[r2SCAN+rVV10] CsAgPaTe3 (space group P21/m): net magnetization = 0.00 μB per atom
[r2SCAN+rVV10] CrSe2 (space group P63/mmc): net magnetization = 0.00 μB per atom
[r²SCAN] La2MnNi4Ge3 (space group P-4m2, no. 115): net magnetization = 0.00 μB per atom
[r²SCAN] BaY(BO3)2 (space group C2/c): net magnetization = 0.10 μB per atom